{"formula": "δ-WN", "sg": "P-6m2", "case": "O substituting for N, 1 in 18", "xc": "LAK", "DOS near EF (about ±0.4 eV) [states/eV per atom]": 0.428}